First-principles data

| Formula | Space group | Method | Formation energy per atom [eV per atom] |
|---|---|---|---|
| CaCoIrGe2 | I-4m2 | r²SCAN | -0.6 |
| MoNi3Pt4 | I4/mmm | r²SCAN | -0.2 |
| Sr4PaNp3N8 | R-3m | r²SCAN | -1.4 |
| ScTi4Pt5 | P4/mmm | r²SCAN | -1.0 |
| CuVS2 | R3m | r²SCAN | -0.8 |
| Sr2FeN2 | C2/m | r²SCAN | -0.7 |
| BaCoIrGe2 | I-4m2 | r²SCAN | -0.5 |
| Na3GaSe3 | P21/c | r2SCAN+rVV10 | -1.1 |
| Nb4P3 | Cmcm | r²SCAN | -1.0 |
| Sc3CSF | P21/m | r²SCAN | -1.9 |
| Sc3WMn8 | P1 | r²SCAN | 0.0 |
| SrMgAgZn | R3m | r²SCAN | -0.2 |
| KBaHg4 | Imm2 | r²SCAN | -0.4 |
| Tb2CoGe2 | C2/m | r²SCAN | -0.8 |
| NbCo4Au | F-43m | r²SCAN | 0.0 |
| Hf3V2Ga6 | Pmmn | r²SCAN | -0.5 |
| C9H21ClF3N3Si | R3c | r2SCAN+rVV10 | -0.5 |
| C2H5N3NaO4PS | P-1 | r2SCAN+rVV10 | -0.9 |
| MnRuIr6 | P-6m2 | r²SCAN | -0.1 |
| Mg2Co2Ge | P4/mbm | r²SCAN | 0.0 |
| YCuAl3 | I4mm | r²SCAN | -0.5 |
| Y3IrSi3 | C2/m | r²SCAN | -1.0 |
| SrAu3In4 | P4/mmm | r²SCAN | -0.5 |
| Ca4Rh7Sb6 | Im-3m | r²SCAN | -0.8 |
| BaCu2(PO4)2 | P-1 | r²SCAN | -2.2 |
| Ca3In2O6 | Pmc21 | r²SCAN | -2.6 |
| Sc2O2Te | P63/mmc | r²SCAN | -3.0 |
| Zr6Co2Ru | Immm | r²SCAN | -0.2 |
| Ca2MnIr3Ga4 | P-4m2 | r²SCAN | -0.6 |
| ScHfInAl | P4mm | r²SCAN | -0.4 |
| ZnSnBi2 | I-42d | r2SCAN+rVV10 | 0.1 |
| YTi2Pt9 | P4/mmm | r²SCAN | -1.0 |